Zn2PtSr [R3m] by LDA (VWN) => electronic density of states near the Fermi level (within about 0.2 eV) 0.488 states/eV per atom, ⟨vF⟩ 6.037 10⁵ m/s
Cr2Sr2OTe2F2 [I4/mmm], external pressure of 12 GPa by DFT-r2SCAN => electronic density of states near the Fermi level (within about 0.2 eV) 0.182 states/eV per atom, degree of spin polarisation around EF 97.30 %, maximum site-projected spin moment 3.289 Bohr magnetons
Ti3Sc2N4 [P-3m1], at the lattice parameters of Sc2Hf3N4 by DFT-PBEsol (remark: doubtful) => electronic density of states near the Fermi level (within about 0.2 eV) 0.517 states/eV per atom
CuBaSi [P-6m2] by HSE12 => electronic density of states near the Fermi level (within about 0.2 eV) 0.347 states/eV per atom, ⟨vF⟩ 7.231 10⁵ m/s
Zr2MoAu [P4/mmm] by DFT-PBEsol => electronic density of states near the Fermi level (within about 0.2 eV) 0.788 states/eV per atom, ⟨vF⟩ 3.974 10⁵ m/s
MoZrN [P4/nmm] by DFT-r2SCAN => electronic density of states near the Fermi level (within about 0.2 eV) 0.398 states/eV per atom
SnSi3 [Cmcm], -2.25% biaxial strain parallel to (100) by AM05 => electronic density of states near the Fermi level (within about 0.2 eV) 0.214 states/eV per atom, half-trace of the in-plane stress tensor (compression negative) -2.428 GPa
Ta2GaSi [R3m] by DFT-HSE06 => electronic density of states near the Fermi level (within about 0.2 eV) 0.465 states/eV per atom, ⟨vF⟩ 4.935 10⁵ m/s
GaCo2Sr2Ge [P4mm] by optB86b-vdW => electronic density of states near the Fermi level (within about 0.2 eV) 0.706 states/eV per atom
ZrMg2N2 [P-3m1] by DFT-r2SCAN => electronic density of states near the Fermi level (within about 0.2 eV) 0.230 states/eV per atom
HfTaB2 [Amm2] by optB88-vdW => electronic density of states near the Fermi level (within about 0.2 eV) 0.318 states/eV per atom, ⟨vF⟩ 5.605 10⁵ m/s
Ga2InTi3 [P4/mmm] by HISS => electronic density of states near the Fermi level (within about 0.2 eV) 0.365 states/eV per atom
Ni5Zr [Cmmm] by DFT (LDA) => electronic density of states near the Fermi level (within about 0.2 eV) 0.929 states/eV per atom
SnInSb [F-43m], at the lattice parameters of AgSnSb by revTPSS => electronic density of states near the Fermi level (within about 0.2 eV) 0.577 states/eV per atom, ⟨vF⟩ 11.27 10⁵ m/s
TiMo7 [P4/mmm], -1% biaxial strain in the (001) plane by WC => electronic density of states near the Fermi level (within about 0.2 eV) 0.507 states/eV per atom
PtNi3Al4 [Cmmm] by LAK => electronic density of states near the Fermi level (within about 0.2 eV) 0.392 states/eV per atom
AgPdSrBa [Amm2], -2% biaxial strain parallel to (001) by DFT-PBEsol => electronic density of states near the Fermi level (within about 0.2 eV) 0.504 states/eV per atom, ⟨vF⟩ 5.108 10⁵ m/s, E_strained − E_unstrained 4.305 meV/atom, half-trace of the in-plane stress tensor (compression negative) -1.170 GPa
orthorhombic ruthenium diboride, +1% biaxial strain parallel to (100) by HISS => electronic density of states near the Fermi level (within about 0.2 eV) 0.103 states/eV per atom, E_strained − E_unstrained 3.912 meV/atom, half-trace of the in-plane stress tensor (compression negative) 7.161 GPa
MnPdLaGe2 [I-4m2], +2% equibiaxial strain in (110), other strain components zero by GAM => electronic density of states near the Fermi level (within about 0.2 eV) 0.474 states/eV per atom, degree of spin polarisation around EF -16.98 %, maximum site-projected spin moment 3.990 Bohr magnetons, E_strained − E_unstrained 6.841 meV/atom, half-trace of the in-plane stress tensor (compression negative) 3.310 GPa
MnFe2Co3 [P2/m] by DFT-PBEsol => electronic density of states near the Fermi level (within about 0.2 eV) 1.448 states/eV per atom, degree of spin polarisation around EF 32.26 %, maximum site-projected spin moment 1.705 Bohr magnetons, polycrystalline Poisson's ratio ν (Hill average) 0.244, vL (polycrystal) 7.034 km s⁻¹, speed of sound (shear waves, polycrystal) 4.091 km s⁻¹
BaSrNiGa [R3m], at 2 GPa by HSE03 => electronic density of states near the Fermi level (within about 0.2 eV) 0.933 states/eV per atom, ⟨vF⟩ 3.304 10⁵ m/s
WScCa2S3O3 [P1] by r2SCAN+D3(BJ)-ATM (remark: doubtful: a missing or small moment may come from starting with too little spin, or none) => electronic density of states near the Fermi level (within about 0.2 eV) 0.297 states/eV per atom
fcc silver by DFT (LDA) => electronic density of states near the Fermi level (within about 0.2 eV) 0.255 states/eV per atom, ⟨vF⟩ 14.39 10⁵ m/s, direction-averaged Drude plasma frequency 9.368 eV, directionally averaged resistivity–mean free path product 8.159 10⁻¹⁶ Ω m² [expt.: plasma energy 9.1 eV (Drude model parameter)]
PdTaTiHf [P4mm] by AM05+SOC => electronic density of states near the Fermi level (within about 0.2 eV) 0.874 states/eV per atom, ⟨vF⟩ 3.737 10⁵ m/s